First-principles data

Within SCAN+rVV10, a neutral Se-on-S antisite (site 2 of 4) in Hf3TaS4Se4 [Cm] (24-atom cell, from the pure elements) (remark: doubtful: it includes the strain energy of another functional's geometry) is found to have a formation energy of 0.59 eV.
Within optPBE-vdW, a neutral gallium monovacancy (VGa) (site 3 of 3) in In2Ga3AsSb4 [Cm] (30-atom supercell, referenced to the pure elements) (remark: doubtful: it includes the strain energy of another functional's geometry) is found to have a formation energy of 1.59 eV.